First-principles data

(001)-oriented anatase TiO₂ after surface hydroxylation (4.7 × 10¹⁴ terminal OH groups/cm²), intact adsorbed HfCl4, adsorbed at a surface density of 0.78 × 10¹⁴ per cm² / r2SCAN on r2SCAN+rVV10 geometries (remark: the real surface's full reconstruction is left out) / change in vacuum level on adsorption (after minus before) 0.16 eV
bare GaN(10-10), reacted SiH3(NiPr2) (split into C6H16NSi (on Ga and N) and H (on Ga)), coverage 1.01 per nm² / r2SCAN on r2SCAN+rVV10 geometries (remark: other products may be lower) / change in vacuum level on adsorption (after minus before) -1.16 eV
hydroxylated α-Al2O3(1-102), with 4.1 terminal OH and 4.1 bridging OH per nm², reacted EtSH (split into C2H5S (on Al) and H (on O)), coverage 0.82 per nm² / r2SCAN on r2SCAN+rVV10 geometries (remark: other products may be lower) / change in vacuum level on adsorption (after minus before) -0.15 eV
bare β-Si3N4(0001), intact adsorbed SiHMe3, coverage 0.67 per nm² / r2SCAN on r2SCAN+rVV10 geometries (remark: the surface is metastable, as it has a lower form; at best metastable, as a reacted form is lower) / change in vacuum level on adsorption (after minus before) -0.92 eV
clean Si(100)-p(2×2) surface with asymmetric dimers, reacted MoO2Cl2 (split into ClMoO2 (on Si) and Cl (on Si)), adsorbed at a surface density of 0.85 × 10¹⁴ per cm² / r2SCAN on r2SCAN+rVV10 geometries (remark: other products may be lower) / change in vacuum level on adsorption (after minus before) 0.19 eV
Si0.5Ge0.5(100), with OH on each dimer's Si and H on its Ge, on alternate sides of the row, adsorbed product of the step O-H* + InMe3 → O-InMe2* + CH4, coverage 0.82 per nm² / r2SCAN on r2SCAN+rVV10 geometries (remark: one random arrangement of the alloy; the product may have lower forms) / change in vacuum level on adsorption (after minus before) -0.24 eV
amorphous SiO₂ bearing 4.1 fluorine atoms per square nanometer, adsorbed atomic O, adsorbed at a surface density of 0.69 × 10¹⁴ per cm² / r2SCAN on r2SCAN+rVV10 geometries (remark: one small patch, and a learned potential made the glass; the surface is metastable, as it has a lower form; a bond of the surface opens) / change in vacuum level on adsorption (after minus before) 0.04 eV
bare MgO(100) surface, intact adsorbed iPrOH, adsorbed at a surface density of 0.71 × 10¹⁴ per cm² / r2SCAN on r2SCAN+rVV10 geometries / change in vacuum level on adsorption (after minus before) -0.13 eV
bare β-Ga2O3(010), intact adsorbed acetylacetone (enol), coverage 0.73 per nm² / r2SCAN on r2SCAN+rVV10 geometries (remark: the surface is metastable, as it has a lower form; at best metastable, as a reacted form is lower; a bond of the surface opens) / change in vacuum level on adsorption (after minus before) -0.46 eV